Simulation summary

Compound; Space group; Method; Result
sulvanite-type copper vanadium selenide; -; r2SCAN meta-GGA; "rms atomic displacement of copper per Cartesian direction at 298 K 0.117 Å; rms atomic displacement of vanadium per Cartesian direction at 298 K 0.084 Å; rms atomic displacement of selenium per Cartesian direction at 298 K 0.101 Å"
copper(II) niobate (CuNb2O6); P-1, #2; r2SCAN meta-GGA; "rms atomic displacement of copper per Cartesian direction at 298 K 0.092 Å; rms atomic displacement of niobium per Cartesian direction at 298 K 0.064 Å; rms atomic displacement of oxygen per Cartesian direction at 298 K 0.090 Å"
AgIn4AlTe8; P-42m; r2SCAN+rVV10; "rms atomic displacement of silver per Cartesian direction at 298 K 0.181 Å; rms atomic displacement of indium per Cartesian direction at 298 K 0.131 Å; rms atomic displacement of aluminum per Cartesian direction at 298 K 0.127 Å; rms atomic displacement of tellurium per Cartesian direction at 298 K 0.130 Å"
GdY15O24; C2; r2SCAN meta-GGA; "rms atomic displacement of gadolinium per Cartesian direction at 298 K 0.062 Å; rms atomic displacement of yttrium per Cartesian direction at 298 K 0.063 Å; rms atomic displacement of oxygen per Cartesian direction at 298 K 0.075 Å"
SrZn(SeO4)2; R-3, #148; r2SCAN meta-GGA; "rms atomic displacement of strontium per Cartesian direction at 298 K 0.129 Å; rms atomic displacement of zinc per Cartesian direction at 298 K 0.096 Å; rms atomic displacement of selenium per Cartesian direction at 298 K 0.084 Å; rms atomic displacement of oxygen per Cartesian direction at 298 K 0.113 Å"
Pb2PdBr6; P21/c; r2SCAN+rVV10; "rms atomic displacement of lead per Cartesian direction at 298 K 0.160 Å; rms atomic displacement of palladium per Cartesian direction at 298 K 0.123 Å; rms atomic displacement of bromine per Cartesian direction at 298 K 0.150 Å"
GaTi4N3; P6_3/mmc, #194; r2SCAN meta-GGA; "rms atomic displacement of gallium per Cartesian direction at 298 K 0.081 Å; rms atomic displacement of titanium per Cartesian direction at 298 K 0.053 Å; rms atomic displacement of nitrogen per Cartesian direction at 298 K 0.057 Å"
cubic perovskite CsHgF3; Pm-3m; r2SCAN meta-GGA; "rms atomic displacement of cesium per Cartesian direction at 298 K 0.142 Å; rms atomic displacement of mercury per Cartesian direction at 298 K 0.096 Å; rms atomic displacement of fluorine per Cartesian direction at 298 K 0.187 Å"
orthorhombic Tb2TiO5; -; r2SCAN meta-GGA; "rms atomic displacement of terbium per Cartesian direction at 298 K 0.063 Å; rms atomic displacement of titanium per Cartesian direction at 298 K 0.059 Å; rms atomic displacement of oxygen per Cartesian direction at 298 K 0.078 Å"
Ni2HfSnO6; R3, #146; r2SCAN+U; "rms atomic displacement of nickel per Cartesian direction at 298 K 0.065 Å; rms atomic displacement of hafnium per Cartesian direction at 298 K 0.057 Å; rms atomic displacement of tin per Cartesian direction at 298 K 0.055 Å; rms atomic displacement of oxygen per Cartesian direction at 298 K 0.070 Å"
Ba3Cr2S6; R-3c, #167; r2SCAN meta-GGA; "rms atomic displacement of barium per Cartesian direction at 298 K 0.100 Å; rms atomic displacement of chromium per Cartesian direction at 298 K 0.082 Å; rms atomic displacement of sulfur per Cartesian direction at 298 K 0.093 Å"
Ba2CuO3; Immm; r2SCAN meta-GGA; "rms atomic displacement of barium per Cartesian direction at 298 K 0.083 Å; rms atomic displacement of copper per Cartesian direction at 298 K 0.079 Å; rms atomic displacement of oxygen per Cartesian direction at 298 K 0.097 Å"
CaPd2Si2; I4/mmm; r2SCAN meta-GGA; "rms atomic displacement of calcium per Cartesian direction at 298 K 0.088 Å; rms atomic displacement of palladium per Cartesian direction at 298 K 0.082 Å; rms atomic displacement of silicon per Cartesian direction at 298 K 0.081 Å"
K2Zr(BO3)2; R-3m, #166; r2SCAN meta-GGA; "rms atomic displacement of potassium per Cartesian direction at 298 K 0.112 Å; rms atomic displacement of zirconium per Cartesian direction at 298 K 0.074 Å; rms atomic displacement of boron per Cartesian direction at 298 K 0.081 Å; rms atomic displacement of oxygen per Cartesian direction at 298 K 0.105 Å"
BaCaTi2O6; Amm2, #38; r2SCAN meta-GGA; "rms atomic displacement of barium per Cartesian direction at 298 K 0.073 Å; rms atomic displacement of calcium per Cartesian direction at 298 K 0.092 Å; rms atomic displacement of titanium per Cartesian direction at 298 K 0.065 Å; rms atomic displacement of oxygen per Cartesian direction at 298 K 0.087 Å"
CaCuIn2; Cmcm, #63; r2SCAN meta-GGA; "rms atomic displacement of calcium per Cartesian direction at 298 K 0.107 Å; rms atomic displacement of copper per Cartesian direction at 298 K 0.104 Å; rms atomic displacement of indium per Cartesian direction at 298 K 0.099 Å"